Calculated properties

- Al4Sb3P (P-43m, cubic): LDA (remark: doubtful: it includes the strain energy of another functional's geometry) mixing enthalpy with respect to F-43m AlP and F-43m AlSb 47.26 meV atom⁻¹